Computed values

| Compound | Case | Theory | Remark | Mean optical permittivity |
|---|---|---|---|---|
| m-phase ZrO2 (P21/c) with a tellurium content of 3.12% of all cations | relaxed lattice parameters and positions (zero stress), one Zr31TeO64 SQS, no configurational averaging | r2SCAN | not checked against measurements | 4.91 |
| P42/nmc tetragonal ZrO2, Ba on 3.12% of cation sites, compensating O vacancies on 1.56% of O sites | epitaxially strained to the (111) plane of the polar phase at +1% biaxial strain, in its own lowest-energy orientation, single Zr31BaO63 SQS | r2SCAN | not checked against measurements; the tetragonal cell is distorted, and is tetragonal only on average | 5.02 |
| Ce-doped polar orthorhombic HfO2 (Pca2₁) with Ce on 37.5% of cation sites | relaxed lattice parameters and positions (zero stress), one Hf20Ce12O64 SQS, no configurational averaging | r2SCAN | not checked against measurements; the polar phase is strongly distorted | 5.54 |
| tetragonal (P42/nmc) Hf0.75Zr0.25O2 with uncompensated vacancies on 6.25% of the O sites | stress-free, one quasi-random Hf24Zr8O60 cell | LDA | not checked against measurements; the cell is held, and may deform if free; the gap is narrow, which makes responses unsure | 6.62 |
| P42/nmc tetragonal Hf0.5Zr0.5O2, Tb on 12.5% of cation sites, compensating O vacancies on 3.12% of O sites | relaxed lattice parameters and positions (zero stress), one Hf14Zr14Tb4O62 SQS, no configurational averaging | HSE06 | not checked against measurements; the tetragonal cell is distorted, and is tetragonal only on average; nearer to cubic than to tetragonal | 4.49 |
| tetragonal (P42/nmc) HfO2 with Gd on 6.25% of the cation sites and compensating vacancies on 1.56% of the O sites | clamped to the polar phase's (111) plane at +1% biaxial strain, in its own lowest orientation, one quasi-random Hf30Gd2O63 cell | r2SCAN+rVV10 | not checked against measurements; the tetragonal cell is distorted, and is tetragonal only on average | 4.68 |
| Pca2₁ ZrO2 with 6.25% Sr on cation sites and compensating vacancies on 3.12% of O sites, dopants filling adjacent cation planes perpendicular to the b axis in turn | Zr30Sr2O62 cell at its equilibrium lattice parameters | LDA | not checked against measurements | 5.35 |
| tetragonal (P42/nmc) ZrO2 with Se on 1.56% of the anion sites | Zr32O63Se cell at its equilibrium lattice parameters | r2SCAN+rVV10 | not checked against measurements; the tetragonal cell is distorted, and is tetragonal only on average; the cell is held, and may deform if free | 5.17 |
| P42/nmc tetragonal Hf0.5Zr0.5O2, Al on 6.25% of cation sites, compensating O vacancies on 1.56% of O sites | epitaxially strained to the (001) plane of the polar phase at -1% biaxial strain, in its own lowest-energy orientation, single Hf15Zr15Al2O63 SQS | PBEsol | not checked against measurements | 5.23 |
| polar orthorhombic (Pca21) HfO2 with Cd on 9.38% of the cation sites and compensating vacancies on 4.69% of the O sites | stress-free, one quasi-random Hf29Cd3O61 cell | HSE06 | not checked against measurements | 4.34 |
| Cd-doped monoclinic ZrO2 (P21/c) with Cd on 6.25% of cation sites and charge-compensating vacancies on 3.12% of O sites | relaxed lattice parameters and positions (zero stress), one Zr30Cd2O62 SQS, no configurational averaging | PBEsol | not checked against measurements | 5.22 |
| Hf0.5Zr0.5O2:(Al,Nb) in the polar Pca2₁ phase, on 12.5% and 12.5% of cation sites respectively | relaxed lattice parameters and positions (zero stress), one Hf12Zr12Al4Nb4O64 SQS, no configurational averaging | r2SCAN+rVV10 | not checked against measurements | 4.88 |